Calculated properties

InB7N8 [Cmm2], 2 GPa; rev-vdW-DF2; unit-cell edge length a 5.319 Å; cell length b 12.26 Å; length of lattice vector c 4.574 Å; density 3.369 g/cm^3; average nearest-neighbor distance ⟨dNN⟩ 1.492 Å; minimum first-shell distance around In 1.863 Å
MnRhCd2 [Fm-3m]; r²SCAN; calculated bandgap 0.00 eV